Computed values

Calculations on Nb$_{2}$SrBa$_{3}$O$_{9}$ (space group P6$_{3}$/m) with r2SCAN+rVV10 yield a formation energy per atom of -3.24 eV atom⁻¹. Calculations on LaSeI (space group P2$_{1}$/c) (temperature: 300) with Boltzmann equation in PET-MAD, on a structure that the potential relaxed and DFT didn't yield a MLIP-BTE fraction of phonon thermal conductivity arising from intermode tunneling at room temperature of 12 %, a Γ$_{4ph}$/Γ$_{total}$ of heat-carrying modes (300 K, BTE, ML potential) of 8 % and a phonon mean free path at 50% cumulative lattice thermal conductivity at room temperature (BTE, machine-learning potential) of 9.9 nm.